DFT results

Q: What does GGA-PBEsol give for a single Sb adatom at a close-packed step of Pt(100) (remark: not checked against measurements)?
A: The E_ads at the step foot (vs. free atom, negative = bound) is -5.895 eV.

Q: What does RPBE give for Nb/Al(100), single adatom at a close-packed step (remark: the same calculation in r2SCAN+rVV10 missed its lab check on metal adatoms; the adatom is metastable, as it's lower once it enters or rearranges the surface; functionals disagree on its spin)?
A: The E_ads at the step foot (vs. free atom, negative = bound) is -4.689 eV.

Task: estimate the GGA-PBEsol result for an individual Nb adatom at the Ti(0001) B-step with triangular microfacets (remark: the same calculation in r2SCAN+rVV10 missed its lab check on metal adatoms; the adatom is metastable, as it's lower once it enters or rearranges the surface; the program warned about an electronic state).
Answer: E_ads at the step foot (vs. free atom, negative = bound) -7.282 eV

Task: estimate the r2SCAN+rVV10 result for a single Zn adatom at a square-microfacet (A-type) step on the Os(0001) surface (remark: this method missed its lab check on metal adatoms).
Answer: E_ads at the step foot (vs. free atom, negative = bound) -3.022 eV

Task: estimate the r2SCAN+rVV10 result for Cr/W(110), single adatom at a close-packed step (remark: this method missed its lab check on metal adatoms; functionals disagree on its spin; the slab's magnetism may be an artefact).
Answer: E_ads at the step foot (vs. free atom, negative = bound) -3.773 eV

Q: What does r2SCAN+rVV10 give for Pt/Ta(110), single adatom at a close-packed step (remark: this method missed its lab check on metal adatoms; the slab's magnetism may be an artefact)?
A: The E_ads at the step foot (vs. free atom, negative = bound) is -8.016 eV.

Task: estimate the GGA-PBEsol result for a single Sb adatom at a square-microfacet (A-type) step on the Re(0001) surface (remark: not checked against measurements).
Answer: E_ads at the step foot (vs. free atom, negative = bound) -5.754 eV

Q: What does r2SCAN+rVV10 give for an individual Cr adatom at the Rh(111) B-step with triangular microfacets (remark: this method missed its lab check on metal adatoms; the slab's magnetism may be an artefact)?
A: The E_ads at the step foot (vs. free atom, negative = bound) is -3.949 eV.

Q: What does RPBE give for a single Sn adatom at a square-microfacet (A-type) step on the Ag(111) surface (remark: the same calculation in r2SCAN+rVV10 missed its lab check on metal adatoms)?
A: The E_ads at the step foot (vs. free atom, negative = bound) is -3.011 eV.